Simulation summary

formula  symmetry  theory  DOS within ~0.4 eV of E_F [states/eV per atom]
HfZrCN  R3m  PBEsol  0.239